Calculated properties

compound; case; method; result
LaAg2Mg; thin film exposing the (110) face, film thickness ~10 Å, plane indexed on the ordered lattice, Ca replacing the outermost La atoms; DFT-r2SCAN; WF 2.81 eV
GaAl2In3Se4Te2; two-dimensional crystal; DFT-PBEsol; "harmonic mean of the directional hole effective masses 0.264 m₀; enthalpy of mixing from the two-dimensional end members In3Ga3Se4Te2 and In3Al3Se4Te2 of the same structure type 3.309 meV per atom"